First-principles data

| crystal | method | contact hyperfine parameter a for ¹³C on site C1 [MHz] | nuclear-spin quantum memories per color center | FID time T2* [µs] |
|---|---|---|---|---|
| diamond NV⁻ colour centre with strain components of (+1.5, −0.5, 0)% at a ¹³C concentration of 1.45% | PBE (216 sites) and PyCCE | 112 | 0.514 | 1.08 |